crystal & symmetry & case & theory & result \\
\hline
La2RhPt3Sn4 & P-4m2 & at 4 GPa & r²SCAN & DOS near E$_F$ (about ±0.2 eV) 0.561 states/eV per atom \\
Cu2MoCl6 & R-3 & - & r2SCAN+D3(BJ) & DOS near E$_F$ (about ±0.2 eV) 0.491 states/eV per atom; near-E$_F$ spin polarization 99.95 %; largest single-site spin moment (m$_{max}$) 2.036 Bohr magnetons \\